| formula | symmetry | system | functional | remark | result |
|---|---|---|---|---|---|
| Sr2TiRuO6 | I4/m | (001) in-plane biaxial strain of +2.4% | LAK | - | density of states within about 0.2 eV of the Fermi level 0.222 states/eV per atom; spin polarisation near the Fermi level -100 %; largest spin moment on one atom 1.428 μB |
| HfV | Pm-3m | - | DFT (PBEsol) | not the ground state | calculated band gap 0.0 eV |